Task: estimate the LAK on r2SCAN geometries result for an O atom (bonded to 1 In and 3 Zn at 1.95 to 2.12 Å) (the lower in coupling of 2 such) in amorphous In-Zn mixed oxide with a molar In-to-Zn ratio of 1:3 (defect-free, melt-quenched sample 6) (remark: such values missed their lab check; a learned potential made the glass).
Answer: ¹⁷O quadrupole coupling C_Q (eQV_zz/h) -2.50 MHz

Q: What does r2SCAN+rVV10 give for O-deficient, Ca-doped monoclinic Hf0.5Zr0.5O2 (P21/c), 6.25% of cation sites holding Ca and 3.12% of O sites empty for charge neutrality (in-plane cell vectors of the polar phase's (001) plane scaled by +2% biaxial strain, own orientation of lowest energy, one special quasi-random Hf15Zr15Ca2O62 cell)?
A: The mean Ca charge state from Bader partitioning, positive for electron loss is 1.57 e and the mean O charge state from Bader partitioning, positive for electron loss is -1.35 e.

Q: What does HSE give for Cr on Si's site in Si2CN4 [Aea2] (remark: less sure for a partly filled d or f shell; the carriers may be the host's own; a charge may not be stable; the host's gap may be too narrow; this method missed its lab check)?
A: The ε(-/2-) − E_v is 4.25 eV and the E_c − ε(-/2-) is 1.53 eV.

Q: What does DD-r2SCAN give for the complex formed by a native O interstitial and Hf incorporated on the In sublattice in monoclinic IGZO (InGaZnO4) [P2/m] (cations ordered, In site, first shell of 6 O with mean distance 2.19 Å, m_tot = 1 μB at q = 0 and 0 μB at q = -1) (remark: one charge is never the lowest (negative U))?
A: The ΔQ in the one-dimensional configuration coordinate diagram (0/-1) is 3.52 amu^½ Å and the largest single-atom relaxation between charge states 0 and -1 is 0.23 angstrom.

Q: What does r2SCAN ΔSCF on r2SCAN+rVV10 geometries give for a surface O atom (bonded to Ir, and to W of the adsorbate; 0.8 Å above the adsorbate-free surface's top heavy atom) beside reacted WOCl4 (split into Cl3OW (on Ir and O) and Cl (on Ir)) on Ir(111)-(2×2)-O (θ = 1/4, fcc sites) (θ = 0.98 nm⁻²) (remark: its lab check passed, but had no case like this; other products may be lower)?
A: The O 1s binding energy (referenced to the Fermi level, calibrated to one measured line) is 530.29 eV.

Q: What does RPBE//rev-vdW-DF2 give for the reaction N2H4* → 2 NH2* on Rh(111) precovered with 1.9 (MeCp) per nm² (slab area 1.57 × 10⁻¹⁴ cm² per cell) (remark: the clean surface's cell may differ in width)?
A: The ΔΔE_TS (covered − clean, each vs. gas phase) is 0.56 eV.

Task: estimate the RPBE on r2SCAN+rVV10 geometries result for a parallel-plate capacitor of wurtzite-type Al0.75Y0.25N(0001) with both Mo(110) plates grounded (8 cation planes, ordered alloy with the minority cation along zigzag chains, strained bcc Mo electrodes (film lattice), single ferroelectric domain) (remark: the same calculation in HSE06 missed its lab check; the electrode is strained by up to 5.1%; an interface reacted).
Answer: electron Schottky barrier height with polarization pointing away from the interface 0.64 eV, n-type Schottky barrier with polarisation pointing towards the interface 1.33 eV, hole injection barrier at the electrode from which the polarization points away 2.22 eV and hole injection barrier at the electrode to which the polarization points 1.53 eV

Q: What does ωB97M-V/SMD//B3LYP-D4 give for the aqueous cleavage of the Si-Si bond of Si(SiH3)(OH)2-SiH3 (a cluster model of silicon) by water (1 further explicit water, in pure water, associative path) (remark: this method missed its lab check)?
A: The overall free-energy barrier ΔG‡ (25 °C, largest climb from the reactants or any earlier minimum) is 111.6 kJ mol⁻¹ and the lg(k/s⁻¹) per bond from Eyring theory in pure H2O at 25 °C is -6.8.

Q: What does LC-ωPBE-D3(BJ)/SMD//B3LYP-D4 give for the aqueous cleavage of the Si-H bond of SiH(GeH3)(OH)-H (a cluster model of SiGe) by OH⁻ (3 further explicit waters, etchant at 1 mol/L, an alternative to the lowest path found, associative path) (remark: this method missed its lab check)?
A: The overall free-energy barrier ΔG‡ (25 °C, largest climb from the reactants or any earlier minimum) is 61.8 kJ mol⁻¹.

Task: estimate the PBEsol on HSE06 geometries result for the complex formed by an O monovacancy and C incorporated on the O sublattice in ferroelectric orthorhombic hafnium oxide (charge +1, spin 1/2, on the O site with 4 Hf at a mean 2.18 Å and the O site with 4 Hf at a mean 2.18 Å, about C1 symmetry, nucleus: C with 4 Hf at 2.15 to 2.44 Å, part of the defect and with the most spin) (remark: this charge is never the stable one; the electron may be partly the host's own).
Answer: isotropic HFCC for ¹³C 39.5 MHz, dipolar ¹³C hyperfine coupling constant T (A∥ = a_iso + 2T) 52.1 MHz and net spin within the atom's Voronoi cell 0.631 electrons

Q: What does DD-PBE0 on HSE06 geometries give for the complex formed by Zn incorporated on the Al sublattice and Be incorporated on the Al sublattice in 2H-aluminum nitride (charge +1, spin 3/2, about Cs symmetry, nucleus: Be with 3 N at 1.69 to 1.77 Å, part of the defect, 2.56 Å from the atom with the most spin) (remark: a lower, rearranged state exists; a state with opposed spins is lower; the ground state is unsure)?
A: The isotropic part of the beryllium-9 hyperfine coupling tensor is 1.44 MHz, the dipolar hyperfine coupling constant T of ⁹Be (A∥ = a_iso + 2T) is 0.36 MHz, the ⁹Be nuclear quadrupolar coupling constant C_Q is 2.02 MHz and the net spin within the atom's Voronoi cell is 0.015 electrons.

Q: What does DD-PBE0 on HSE06 geometries give for the complex formed by Ta incorporated on the Sn sublattice and Al incorporated on the Sn sublattice in rutile tin dioxide [P4_2/mnm] (charge +1, spin 1/2, about Cs symmetry, nucleus: Ta with 6 O at 1.92 to 2.06 Å, part of the defect, 4.7 Å from the atom with the most spin) (remark: transition-metal guests' couplings missed their lab check; the isotropic part lacks core polarization)?
A: The anisotropic hf constant b(¹⁸¹Ta) (defined by A∥ = a + 2b) is 0.08 MHz.